DFT results

compound, space group, method, remark, directional harmonic mean hole mass ⟨1/mh*⟩⁻¹ [m₀]
rhombohedral AlGaIn5N7, No. 160, r2SCAN, doubtful, 0.689